At the r2SCAN shifted to the HSE06 gap level, Na<sub>2</sub>AcIO<sub>6</sub> (space group P2<sub>1</sub>/c) shows a refractive index at 589 nm at 52° to the c axis of 1.81, an index of refraction at 17° to the a-axis for a wavelength of 589 nm of 1.82 and a RI at 589 nm (along b) of 1.83.
At the r2SCAN+rVV10 level, BaMo<sub>3</sub>Te<sub>3</sub> (space group P6<sub>3</sub>/m) shows a 11 component of the elastic stiffness tensor in Voigt notation of 74.9 GPa, a 12 component of the elastic stiffness tensor in Voigt notation of 35.3 GPa, a 13 component of the elastic stiffness tensor in Voigt notation of 34.5 GPa, a 33 component of the elastic stiffness tensor in Voigt notation of 184 GPa and a 44 component of the elastic stiffness tensor in Voigt notation of 42.3 GPa.
According to r²SCAN, CuZn<sub>2</sub>(PO<sub>4</sub>)<sub>2</sub> (space group P-1) has a ΔE<sub>hull</sub> of 0.0 meV/atom, a cohesive energy E<sub>c</sub> of 4.79 eV per atom and a calculated density of 4.44 g/cc.
According to r²SCAN, Mg<sub>2</sub>Pd<sub>2</sub>In (space group Immm) has an EFG tensor eigenvalue V<sub>zz</sub> for Mg of -1.03 ×10²¹ V/m², a magnesium electric field gradient (EFG) asymmetry parameter of 0.67, a magnitude of the Mg quadrupole coupling constant of 4.96 MHz, a highest zero-field quadrupole resonance frequency of the Mg nuclei of 1.39 MHz, an EFG tensor eigenvalue V<sub>zz</sub> for Pd of -8.79 ×10²¹ V/m² and a palladium electric field gradient (EFG) asymmetry parameter of 0.94.